Computed values

Ba2Fe2O5 in C2/c by r2SCAN + spin-orbit coupling => MAE density 0.070 MJ/m³
MnPd5Zn6 in Immm by r2SCAN + spin-orbit coupling => orbital magnetic moment of manganese with spins along the b axis 0.007 μ_B, orbital moment of Mn for a-axis magnetisation 0.009 μ_B
Zr6Mn2Pt in Immm by r2SCAN => Curie point 395 K, mean-field ordering temperature 714 K, ΘCW 713 K, energy width of the spin-wave spectrum 294 meV, magnon stiffness constant D 941 meV Å², micromagnetic exchange constant 5.0 pJ/m
La4Ga3Al in Pmm2 by r2SCAN => energy above the hull (EAH) 8 meV per atom, Fermi-level density of states 0.56 per eV per atom, unenhanced Sommerfeld coefficient γ 10.48 mJ/(mol K²)
BaAg2IrBr8 in P-1 by r2SCAN+rVV10 => electric field gradient (EFG) Vzz at iridium nuclei -7.32 ×10²¹ V/m², iridium electric field gradient (EFG) asymmetry parameter 0.56, abs(CQ) for Ir 144 MHz, highest pure quadrupole resonance frequency of iridium 75.8 MHz
KAuCl2 in R-3m by r2SCAN+rVV10 => electric field gradient (EFG) Vzz at gold nuclei -37.9 ×10²¹ V/m², gold electric field gradient (EFG) asymmetry parameter 0.00
Ba4AsSe2 in Cmcm by r2SCAN+rVV10 => calculated minimum direct band gap 0.17 eV
Tm5V2O12 in C2/m by r2SCAN+U shifted to the HSE06 gap => optical constant n at 589 nm 1.59
Sc5Co2Sn in I4/mcm, 119Sn nuclear gamma resonance (NGR) spectrum by r2SCAN => quadrupolar splitting for Sn -0.47 mm/s, electric field gradient (EFG) Vzz at tin nuclei 5.67 ×10²¹ V/m², tin electric field gradient (EFG) asymmetry parameter 0.11
K2PtNpO6 in I4/mmm by r2SCAN => smallest principal value of unscreened ħω_p 0.25 eV
Sr8AgIn2 in C2/m by r2SCAN => worst-axis resistivity scaling figure of merit ρ0 × λ 114 ×10⁻¹⁶ Ω m²
Cs3HgCd2Br9 in P-3m1 by r2SCAN+rVV10 => electric field gradient (EFG) Vzz at mercury nuclei -0.36 ×10²¹ V/m², mercury electric field gradient (EFG) asymmetry parameter 0.00, abs(CQ) for Hg 3.35 MHz, highest pure quadrupole resonance frequency of mercury 1.67 MHz
Ca2AuZnN in P21/m, 197Au nuclear gamma resonance (NGR) spectrum by r2SCAN => quadrupolar splitting for Au 3.12 mm/s, electric field gradient (EFG) Vzz at gold nuclei 28.9 ×10²¹ V/m², gold electric field gradient (EFG) asymmetry parameter 0.30
BaLa2IrO6(O2) in P2/m by r2SCAN => electric field gradient (EFG) Vzz at iridium nuclei 6.07 ×10²¹ V/m², iridium electric field gradient (EFG) asymmetry parameter 0.10, abs(CQ) for Ir 120 MHz, highest pure quadrupole resonance frequency of iridium 59.9 MHz
roterbärite (BiCuPdSe3), Ni-on-Cu substitution (NiCu) by HSE06 => (+1/0) level relative to the valence band maximum 0.68 eV, (+1/0) level's depth below the conduction band minimum 0.32 eV
NiIrGa2 in P4/mmm, 193Ir nuclear gamma resonance (NGR) spectrum by r2SCAN => quadrupolar splitting for Ir 0.60 mm/s, electric field gradient (EFG) Vzz at iridium nuclei 3.88 ×10²¹ V/m², iridium electric field gradient (EFG) asymmetry parameter 0.00
KNiAl2(PO4)3·2H2O in C2/c, at 300 K by r2SCAN+U => frequency at which the normalised accumulated lattice thermal conductivity reaches 50% 71 cm^-1, frequency at which the normalised accumulated lattice thermal conductivity reaches 90% 392 cm^-1
ZnGeAsP in R3m by r2SCAN => rms vibrational amplitude of zinc in the c direction at 298 K 0.111 Å, rms displacement of Zn perpendicular to c at 298 K 0.103 Å, rms vibrational amplitude of germanium in the c direction at 298 K 0.093 Å, rms displacement of Ge perpendicular to c at 298 K 0.089 Å, rms vibrational amplitude of arsenic in the c direction at 298 K 0.085 Å, rms displacement of As perpendicular to c at 298 K 0.090 Å
CaAuGa in Imm2 by r2SCAN => electric field gradient (EFG) Vzz at gold nuclei 29.1 ×10²¹ V/m², gold electric field gradient (EFG) asymmetry parameter 0.23, abs(CQ) for Au 384 MHz, highest pure quadrupole resonance frequency of gold 194 MHz
BiInS2 in R-3m, free holes by r2SCAN + spin-orbit coupling (remark: The undoped crystal's own electrons and holes change the coefficient by 10 μV/K or more up to 10²¹ per cm³ at 300 K, up to 10²¹ at 600 K and up to 10²¹ at 900 K, and the second set's often at heavier doping and lower temperature too. Those values, of which some even have their sign reversed, hang on the overlap, and on giving electrons and holes the same relaxation time. r2SCAN can close a real gap. HSE06 gives these bands no gap) => Seebeck coefficient S at T = 300 K and doping concentration 1e+18 cm⁻³ -1 uV/K, Seebeck coefficient S at T = 300 K and doping concentration 1e+19 cm⁻³ -1 uV/K
Y2AuAs in Cmcm by r2SCAN => electric field gradient (EFG) Vzz at gold nuclei -38.7 ×10²¹ V/m², gold electric field gradient (EFG) asymmetry parameter 0.21, abs(CQ) for Au 512 MHz, highest pure quadrupole resonance frequency of gold 258 MHz
C17H12N2O in P-1 by r2SCAN+rVV10 shifted to the HSE06 gap => νd 6.6
SrFeAl4 in Pmma by r2SCAN => Néel temperature TN 244 K, min. magnon speed 21 km/s
rhombohedral YOF in R-3m, interstitial W by r2SCAN with HSE06 band edges (remark: further charges may be stable) => zero-phonon energy for electron capture at a centre of charge +3 4.04 eV, relaxation energy E_rel (electron capture, initial charge +3) 0.82 eV, average phonon energy for electron capture in charge state +3 59 meV, Huang–Rhys factor S (lower bound, electron capture, q = +3) 13.9, classical CC-diagram barrier to nonradiative electron trapping by a defect of charge +3 3.18 eV, vertical emission energy for radiative electron capture by the +3 state 3.22 eV